crystal & space group & case & theory & cell volume per atom [Å3/atom] \\
\hline
indium copper oxide (InCuO) & C2/c & at 2.5 gigapascals & PBEsol & 16.9 \\
indium aluminum phosphide (In$_{4}$AlP$_{5}$) & R3m & - & MACE-MPA-0 (machine-learned potential) & 25.4 \\